Simulation summary

| Compound | Case | Method | Remark | BE(Al 2p3/2) relative to E_vac of the surface prior to adsorption (single-line experimental calibration) [eV] |
|---|---|---|---|---|
| a-Al2O3 with F coverage of 7.2 nm⁻² | surface Al atom (bonded to F and 3 O; 1.6 Å below the adsorbate-free surface's top heavy atom) beside intact adsorbed HCl, 0.90 nm⁻² coverage | PBEsol ΔSCF on r2SCAN+rVV10 geometries | its lab check passed, but had no case like this; one small patch, and a learned potential made the glass; the surface is metastable, as it has a lower form; its calibration, in a metal, may not carry over; a bond of the surface opens | 80.78 |